Calculated properties

Task: estimate the diffusion Monte Carlo on cohesion (with LDA's fixed nodes, against r2SCAN) result for brizziite (NaSbO3).
Answer: correction by diffusion Monte Carlo to the cohesive energy 0.09 eV per atom

Task: estimate the diffusion Monte Carlo on cohesion (with LDA's fixed nodes, against r2SCAN+rVV10) result for orthorhombic LiSCN in Pnma, #62.
Answer: correction by diffusion Monte Carlo to the cohesive energy -0.07 eV per atom

Task: estimate the diffusion Monte Carlo on cohesion (with LDA's fixed nodes, against r2SCAN+rVV10) result for triclinic Ca2BaSi3O9 in P-1, #2.
Answer: correction by diffusion Monte Carlo to the cohesive energy -0.13 eV per atom

Task: estimate the diffusion Monte Carlo on cohesion (with LDA's fixed nodes, against r2SCAN+rVV10) result for tetragonal BaNaTeF in P4/nmm, #129.
Answer: correction by diffusion Monte Carlo to the cohesive energy -0.10 eV per atom

Task: estimate the diffusion Monte Carlo on cohesion (with LDA's fixed nodes, against r2SCAN) result for monoclinic Sc5RbTe8 in C2/m, #12.
Answer: correction by diffusion Monte Carlo to the cohesive energy 0.06 eV per atom

Task: estimate the diffusion Monte Carlo on cohesion (with LDA's fixed nodes, against r2SCAN) result for cubic ordered AlAs0.75P0.25 in P-43m, #215.
Answer: correction by diffusion Monte Carlo to the cohesive energy -0.02 eV per atom

Task: estimate the diffusion Monte Carlo on cohesion (with LDA's fixed nodes, against r2SCAN) result for monoclinic Be2MgTe3 in Cc, #9.
Answer: correction by diffusion Monte Carlo to the cohesive energy -0.05 eV per atom

Q: What does diffusion Monte Carlo on cohesion (with LDA's fixed nodes, against r2SCAN+rVV10) give for monoclinic AlCs3Te3 in P21/c, #14?
A: The correction by diffusion Monte Carlo to the cohesive energy is -0.01 eV per atom.

Task: estimate the diffusion Monte Carlo on cohesion (with LDA's fixed nodes, against r2SCAN+rVV10) result for rhombohedral SrKBr3 in R-3, #148.
Answer: correction by diffusion Monte Carlo to the cohesive energy -0.03 eV per atom

Task: estimate the diffusion Monte Carlo on cohesion (with LDA's fixed nodes, against r2SCAN) result for tetragonal SrTeO4 in I41/a, #88.
Answer: correction by diffusion Monte Carlo to the cohesive energy -0.18 eV per atom

Q: What does diffusion Monte Carlo on cohesion (with LDA's fixed nodes, against r2SCAN) give for tetragonal Mg2Cs3Cl7 in I4/mmm, #139?
A: The correction by diffusion Monte Carlo to the cohesive energy is 0.11 eV per atom.

Q: What does diffusion Monte Carlo on cohesion (with LDA's fixed nodes, against r2SCAN+rVV10) give for trigonal MgBa2H6 in P-3m1, #164?
A: The correction by diffusion Monte Carlo to the cohesive energy is -0.11 eV per atom.